{"compound": "laurite (RuS2)", "lab value": "formation enthalpy = -47 kcal/mol (298 K)", "method": "revTPSS", "remark": "doubtful: it includes the strain energy of another functional's geometry", "formation energy [eV atom⁻¹]": -0.53}
{"compound": "AuCu3-type YPd3(111) surface", "system": "t_film = 11.7 Å", "method": "r2SCAN", "work function [eV]": 4.07}
{"compound": "CaAl4O7", "space_group": "C2/c", "method": "HSE06", "calculated largest energy gap near the Fermi level [eV]": 5.841, "calculated E_LUMO − E_HOMO [eV]": 5.841}
{"compound": "Sc2IrNi2Pt", "space_group": "C2/m", "method": "PET-OMat-S (machine-learned potential)", "arithmetic mean of the Voigt and Reuss shear moduli [GPa]": 71.59, "Young's modulus (Voigt–Reuss–Hill average) [GPa]": 187.9, "highest Γ-point phonon frequency of the simulation cell [1/cm]": 314.1, "Poisson's ratio ν_H in the Hill approximation": 0.312, "speed of sound (longitudinal, polycrystalline) [km/s]": 4.959, "aggregate shear-wave velocity V_S [km/s]": 2.589}
{"compound": "Cr8Rh", "space_group": "I4/mmm", "system": "(101) surface, 10.8 Å film", "method": "r2SCAN", "density of states N(E) averaged over approximately E_F ± 0.2 eV [states/eV per atom]": 0.980}
{"compound": "TlHF2", "space_group": "C2/m", "method": "r2SCAN", "electron band mass [m0]": 0.58}
{"compound": "SrTiSn3(11-20) surface", "space_group": "P6_3/mmc", "system": "t_film = 13.8 Å", "method": "PBEsol", "density of states N(E) averaged over approximately E_F ± 0.2 eV [states/eV per atom]": 0.740}
{"compound": "BaZnAl3(100) surface", "space_group": "I-4m2", "system": "t_film = 11.2 Å", "method": "HSE06", "calculated electronic band gap [eV]": 0.00}
{"compound": "CaSn2", "space_group": "R-3m", "system": "indium atom occupying a tin lattice site (In_Sn) (6-fold site), substitution level 1/16", "method": "rVV10", "density of states N(E) averaged over approximately E_F ± 0.4 eV [states/eV per atom]": 0.155}
{"compound": "TaMo5(10-10) surface", "space_group": "P-3m1", "system": "t_film = 7.7 Å", "method": "PBEsol", "density of states N(E) averaged over approximately E_F ± 0.2 eV [states/eV per atom]": 0.878}
{"compound": "Cs2KI3", "space_group": "P-3m1", "method": "PBEsol", "second-order elastic constant C13 [GPa]": 9.03, "second-order elastic constant C33 [GPa]": 14.57, "second-order elastic constant C44 [GPa]": 8.68, "Poisson's ratio ν_H in the Hill approximation": 0.301, "speed of sound (longitudinal, polycrystalline) [km/s]": 2.146, "aggregate shear-wave velocity V_S [km/s]": 1.145}
{"compound": "NbVNi", "space_group": "Amm2", "system": "tantalum atom occupying a vanadium lattice site (Ta_V) (site 1 of 3), substitution level 1/12", "method": "r²SCAN+SOC", "energy of substitution [eV]": 0.66}
{"compound": "Rb4Hg2O(110) surface", "space_group": "C2/m", "system": "t_film = 8.2 Å", "method": "PBEsol", "calculated electronic band gap [eV]": 0.00}
{"compound": "face-centered cubic Ru(110) surface", "system": "t_film = 12.0 Å", "method": "PBEsol", "surface formation energy [J m⁻²]": 3.20}
{"compound": "HfZrSSe3", "space_group": "P2/m", "system": "neutral selenium vacancy (V_Se) (site 3 of 3), 24-atom supercell", "method": "rVV10", "remark": "doubtful: the moment doesn't fit the electron count, so bands are partly filled on this k-mesh", "calculated E_LUMO − E_HOMO [eV]": 0.000}
{"compound": "K2IrF6", "space_group": "P-3m1", "method": "r2SCAN", "maximum site-projected spin moment [Bohr magnetons]": 0.603}
{"compound": "SrCaGe(110) surface", "space_group": "F-43m", "system": "t_film = 10.4 Å", "method": "PET-OMat-S+D3(BJ) (machine-learned potential)", "surface formation energy [J m⁻²]": 0.71}
{"compound": "Mg2Al2Se5", "space_group": "P-3m1", "system": "tin atom occupying an aluminum lattice site (Sn_Al), substitution level 1/8", "method": "r²SCAN+D3(BJ)", "energy of substitution [eV]": 2.39}
{"compound": "MgPb7Se8", "space_group": "C2/m", "method": "optB88-vdW", "calculated largest energy gap near the Fermi level [eV]": 0.565, "calculated E_LUMO − E_HOMO [eV]": 0.565}
{"compound": "NiAuSn6(11-20) surface", "space_group": "R-3", "system": "t_film = 12.7 Å", "method": "r2SCAN", "density of states N(E) averaged over approximately E_F ± 0.2 eV [states/eV per atom]": 0.447}
{"compound": "Mg8Ag2In", "space_group": "Imm2", "method": "WC", "density of states N(E) averaged over approximately E_F ± 0.4 eV [states/eV per atom]": 0.343}
{"compound": "AuAl(110) surface", "space_group": "I4/mcm", "system": "t_film = 12.3 Å", "method": "HSE06", "work function [eV]": 4.26}
{"compound": "Sn3Ge3Si", "space_group": "Cm", "system": "neutral tin vacancy (V_Sn) (site 5 of 6), 42-atom supercell", "method": "r2SCAN", "mean outward NN displacement Δr around the defect [angstrom]": -0.423, "displacement d_max of the most displaced host atom [angstrom]": 0.610}
{"compound": "PtAu5Cu6(001) surface", "space_group": "Immm", "system": "t_film = 17.7 Å", "method": "r²SCAN+SOC", "density of states N(E) averaged over approximately E_F ± 0.2 eV [states/eV per atom]": 0.275}
{"compound": "Cd2Hg2STe3", "space_group": "Pmm2", "system": "neutral Cu interstitial, 32-atom cell, from the pure elements", "method": "PBEsol", "energy of formation [eV]": 1.35}
{"compound": "MgV2O2F8", "system": "neutral vanadium vacancy (Vac_V) in a sheet, 26-atom supercell", "method": "HSE03", "remark": "doubtful", "ionisation energy [eV]": 10.05}
{"compound": "In5As3Sb2", "space_group": "C2/m", "method": "PBEsol", "remark": "without LO-TO splitting", "top zone-centre optical mode [1/cm]": 167}
{"compound": "BaPbFeNbO6", "space_group": "F-43m", "method": "r2SCAN", "mean atomic volume [Å³ per atom]": 13.1}
{"compound": "Rb3PtH5", "space_group": "P4/mbm", "system": "gallium atom occupying a platinum lattice site (Ga_Pt), substitution level 1/4", "method": "PET-OMat-S (machine-learned potential)", "energy of substitution [eV]": 1.31}
{"compound": "BaZrSn2O7", "space_group": "C2", "method": "r2SCAN", "electron band mass [m0]": 0.46}
{"compound": "Co5Ga3", "space_group": "Cmmm", "system": "indium atom occupying a gallium lattice site (In_Ga) (8-fold site), substitution level 1/12", "method": "PBEsol", "density of states N(E) averaged over approximately E_F ± 0.4 eV [states/eV per atom]": 0.992, "electron spin polarization in an energy window around E_F [%]": -40.04, "M_tot per cell [Bohr magnetons]": 17.21, "maximum site-projected spin moment [Bohr magnetons]": 1.711}
{"compound": "Sr2CaMoN4", "space_group": "Pmn2_1", "system": "neutral calcium vacancy (V_Ca), 32-atom supercell", "method": "r²SCAN+rVV10", "calculated largest energy gap near the Fermi level [eV]": 2.438, "calculated E_LUMO − E_HOMO [eV]": 0.018}